Calculated properties

amorphous InGaZnO4 of low density (5.24 g/cm³), Zn atom (neighbours O at 1.87, 1.96 and 2.06 Å; H at 1.65 Å; nearest metal Ga at 2.76 Å; 1.65 Å from the defect) at an O vacancy holding one H (charge +1; as H on metal; the missing O was bonded to 2 In and 2 Zn; nearest metals Zn at 1.7 Å, In at 2.3 Å, Zn at 2.4 Å, In at 2.8 Å and Zn at 4.3 Å) by DFT-r2SCAN (remark: such values missed their lab check; a learned potential made the glass; includes a lasting rearrangement of the glass) => quadrupole coupling C_Q of ⁶⁷Zn 18.6 MHz, field-gradient asymmetry η 0.83
surface reaction CH2CH(CH)O* + O* ⟶ CH2CH(C)O* + OH* on the Rh(211) slab by harmonic transition-state theory on r2SCAN+rVV10//rev-vdW-DF2 (remark: the same calculation in rev-vdW-DF2 missed its lab check on barriers; the slab's lower magnetic state isn't used) => log10 of the forward rate constant in s⁻¹ (200 °C, per site at unit coverages) 0.0, log10 of the forward rate constant in s⁻¹ (300 °C, per site at unit coverages) 2.2, log10 of the forward rate constant in s⁻¹ (400 °C, per site at unit coverages) 3.8, log10 of the backward rate constant in s⁻¹ (300 °C, per site at unit coverages) -3.4
a-HfO2 (6.7 OH/nm²), reaction [C4H9O3P]H* + MoO2Cl2 → [C4H9O3P]MoO2Cl* + HCl at a full inhibitor layer of butylphosphonic acid (bound by BuPO3H2 + OH* → PC4H10O3* + H2O; 3.3 per nm²), 1.19 nm² cell, gas at 10 Pa by transition-state theory on HSE06-D3(BJ)//r2SCAN+rVV10 (remark: not checked against measurements; an unconfirmed saddle; one patch of a glass that a learned potential made; the separated products may be too high; with estimated vibrations) => log10 of the net rate per site in s⁻¹, ignoring competing reactions (250 °C) -1.2, log10 of the net rate per site in s⁻¹, ignoring competing reactions (400 °C) -1.1, log10 of the net rate per site in s⁻¹, ignoring competing reactions (550 °C) -1.0
methylated a-SiO2 (SiOCH model) with 2.8 Si-CH3 and 1.4 OH per nm², reaction O-[C4H12NSi]* + MoO2Cl2 → O-MoOCl2(O[C4H12NSi])* at a full inhibitor layer of bis(dimethylamino)dimethylsilane (bound by SiMe2(NMe2)2 + H* → SiC4H12N* + C2H7N; 0.7 per nm²), 1.45 nm² cell by r2SCAN+rVV10 (remark: not checked against measurements; one patch of a glass that a learned potential made; the slab may have a lower form) => reaction energy (from the separated reactants to the adsorbed products) -0.37 eV